Within r2SCAN, interstitial F in monoclinic ZrO2 in P21/c (charge -1, atom: Zr with 7 O at 2.07 to 2.36 Å and 1 F at 2.44 Å, 2.4 Å from the defect) is found to have a Bader charge of Zr (ground state) of 2.67 e and a change in the Bader charge of Zr (from the perfect crystal) of 0.01 e.